First-principles data

bare Re(0001) surface, ordered monolayer of the carboxylic acid C5H10O2 (R-COOH → RCOO* + ½ H2, R = butyl) / BEEF-vdW on rev-vdW-DF2 geometries (remark: this kind of calculation missed its lab check) / packing density with the lowest energy per molecule among 3.81, 4.36 and 5.08: 5.08 molecules/nm²
bare Nb(110), ordered monolayer of the carboxylic acid C11H5F17O2 (R-COOH → RCOO* + ½ H2, R = 1H,1H,2H,2H-perfluorodecyl) / r2SCAN+rVV10 on rev-vdW-DF2 geometries (remark: this kind of calculation missed its lab check; at one density or more, a carboxylate has bent over, and binds through its carbon too) / packing density with the lowest energy per molecule among 2.61, 3.26 and 3.72: 3.26 molecules/nm²
clean monoclinic ZrO₂(001), ordered monolayer of the alcohol C8H18O (R-OH → RO* + H*, R = octyl, H* on a surface anion) / BEEF-vdW on rev-vdW-DF2 geometries (remark: this kind of calculation missed its lab check) / molecular surface concentration (2.48 or 3.73, whichever has the lower energy per molecule): 2.48 molecules/nm²
bare Ru(0001) surface, ordered monolayer of the phosphonic acid C10H6F17O3P (R-PO(OH)2 → RPO3H* + ½ H2, R = 1H,1H,2H,2H-perfluorodecyl) / r2SCAN+rVV10 on rev-vdW-DF2 geometries (remark: this kind of calculation missed its lab check) / packing density with the lowest energy per molecule among 2.27, 2.65 and 3.17: 3.17 molecules/nm²
bare Al(111) surface, ordered monolayer of the carboxylic acid C7H5F9O2 (R-COOH → RCOO* + ½ H2, R = 1H,1H,2H,2H-perfluorohexyl) / r2SCAN+rVV10 on rev-vdW-DF2 geometries (remark: this kind of calculation missed its lab check) / packing density with the lowest energy per molecule among 2.42, 2.9 and 3.63: 3.63 molecules/nm²
pristine GaN(101̄0), ordered monolayer of the alcohol C10H5F17O (R-OH → RO* + H*, R = 1H,1H,2H,2H-perfluorodecyl, H* on a surface anion) / r2SCAN+rVV10 on rev-vdW-DF2 geometries (remark: this kind of calculation missed its lab check) / packing density with the lowest energy per molecule among 2.03, 2.43 and 3.04: 2.03 molecules/nm²
clean monoclinic WO₃(001), ordered monolayer of the phosphonic acid C11H26NO3P (R-PO(OH)2 → RPO3H* + H*, R = 11-aminoundecyl, H* on a surface anion) / BEEF-vdW on rev-vdW-DF2 geometries (remark: this kind of calculation missed its lab check; at one density or more, protons moved, so the layer isn't quite the equation's product) / molecular surface concentration (1.84 or 3.69, whichever has the lower energy per molecule): 1.84 molecules/nm²
pristine MgO(100), ordered monolayer of the amine C8H19N (R-NH2 → RNH2*, R = octyl) / rev-vdW-DF2 (remark: this kind of calculation missed its lab check) / packing density with the lowest energy per molecule among 3.25, 3.79 and 4.55: 4.55 molecules/nm²